Simulation summary

RhPd$_2$ (P$\bar{3}$m1, #164), (0001) surface plane, 6.7 Å film / DFT (LDA) (remark: doubtful: it includes the strain energy of another functional's geometry) / specific surface energy: 1.9 J/m^2
germanium antimonide (Fm$\bar{3}$m, #225), (001) surface plane, 5.7 Å film / DFT (PBEsol) / specific surface energy: 0.3 J/m^2
In$_3$P$_2$As (Imm2, #44), (010) surface plane, 19.2 Å film / PBE+D3(BJ) (remark: doubtful: it includes the strain energy of another functional's geometry) / specific surface energy: 0.8 J/m^2
MgZnO2 (R-3m), (11-20) surface, 7.5 Å film / rigid-ion Morse (force field) / specific surface energy: 2.0 J/m^2
ordered Cd$_{0.5}$Hg$_{0.5}$Te (Pmc2$_1$, #26), (110) surface plane, 11.9 Å film / DFT (PBEsol) / specific surface energy: 0.2 J/m^2
WMoN (P2/m, #10), (110) surface plane, 7.4 Å film / DFT (PBE) / specific surface energy: 2.2 J/m^2
Ti$_2$CSi (P2$_1$/m, #11), (100) surface plane, 14.0 Å film / DFT (PBE) / specific surface energy: 1.4 J/m^2
white tin (tin), (100) surface plane, 8.7 Å film / WC (remark: doubtful: it includes the strain energy of another functional's geometry) / specific surface energy: 0.5 J/m^2 [observed: Sn (I41/amd): mean surface energy = 0.68 J/m² (at the melting point)]
vacancy-ordered double perovskite rubidium hexachloropalladate, (111) surface plane, 5.7 Å film / PET-OMAD-S (machine-learned potential) / specific surface energy: 0.1 J/m^2
ZrGeTe (P4/nmm), (100) surface, 11.6 Å film / LAK (remark: doubtful: it includes the strain energy of another functional's geometry) / specific surface energy: 1.0 J/m^2
Li$_2$NbBiO$_6$ (R$\bar{3}$, #148), (11$\bar{2}$0) surface plane, 7.9 Å film / MACE-MPA-0 (machine-learned potential) / specific surface energy: 0.7 J/m^2
BiP (R3m), (11-20) surface, 6.1 Å film / DFT (PBE) (remark: doubtful: it includes the strain energy of another functional's geometry) / specific surface energy: 0.5 J/m^2
α-scandium, (10$\bar{1}$0) surface plane, 11.5 Å film / DFT (PBE) / specific surface energy: 1.2 J/m^2
ordered GeS$_{0.5}$Te$_{0.5}$ (R3m, #160), (11$\bar{2}$0) surface plane, 4.0 Å film / DFT (LDA) / specific surface energy: 0.4 J/m^2
W3Ge2Si4 (C2/m), (100) surface, 8.0 Å film / PET-OMat-S (machine-learned potential) / specific surface energy: 1.8 J/m^2
Ni$_2$Cu (P$\bar{3}$m1, #164), (11$\bar{2}$0) surface plane, 5.0 Å film / PET-OMat-S (machine-learned potential) / specific surface energy: 2.2 J/m^2